With HSE06, we obtain for NiFrBr3 in P6_3/mmc a theoretical band gap of 3.69 eV.
With HSE06, we obtain for InKCs2Sb2 in Ibam a theoretical band gap of 1.50 eV.
Calculations on Cu4PdLa2Ge3 in P-4m2 with HSE06 yield a theoretical band gap of 0.00 eV.
With HSE06, we obtain for SnPt2 in I4/mmm a theoretical band gap of 0.00 eV.
Calculations on Tl9CeTe6 in I4/m with HSE06 yield a theoretical band gap of 0.75 eV.
Calculations on ScCo2B6 in Immm with r2SCAN yield a theoretical band gap of 0.00 eV.
Calculations on CsYCdBr6 in P312 with HSE06 yield a theoretical band gap of 4.66 eV.
With HSE06, we obtain for double perovskite PtCoLa2O6 a theoretical band gap of 3.27 eV.
With HSE06, we obtain for Cu3YTe3 in R-3 a theoretical band gap of 1.31 eV. In experiments on Cu3YTe3 (trigonal, P-3), the band gap is 0.72 eV (thermal gap from conductivity).
With HSE06, we obtain for C10H10Br2N6O2Zn in P2_1/m a theoretical band gap of 3.26 eV.
Calculations on Cr7Nb6 in R-3m with r2SCAN yield a theoretical band gap of 0.00 eV.
Calculations on FeBrF3 in P2_1 with HSE06 yield a theoretical band gap of 0.00 eV.